Calculated properties

With HISS+SOC, we obtain for the (010) surface plane of La2Fe2Al2C (space group C2/m, monoclinic) (10.5 Å thick film) a calculated bandgap energy of 0.00 eV.
Calculations on the (010) surface plane of Zr2Co2Al (space group Immm, orthorhombic) (10.4 Å thick film) with DFT-HSE06 yield a calculated bandgap energy of 0.00 eV.
Calculations on the (11-20) surface plane of Sr2PdGa3 (space group P-6m2, hexagonal) (8.7 Å thick film) with r2SCAN-L yield a calculated bandgap energy of 0.00 eV.
With DFT-HSE06, we obtain for the (100) surface plane of SrPdAl3 (space group I4mm, tetragonal) (8.7 Å thick film) a calculated bandgap energy of 0.00 eV.
Calculations on the (110) surface of V3Mo (space group Cmcm) (14.6 Å film) with OFR2 yield a calculated bandgap energy of 0.00 eV.
With DFT-PBEsol, we obtain for the (001) surface plane of ZrVSe4 (space group P21, monoclinic) (13.1 Å thick film) a calculated bandgap energy of 0.00 eV.
Calculations on MgBi2O4 (space group C2/m, monoclinic) with HSEsol yield a calculated bandgap energy of 3.21 eV.
Calculations on Sn2Cd3SeTe4 (space group I4/mmm, tetragonal) with mBEEF yield a calculated bandgap energy of 0.00 eV.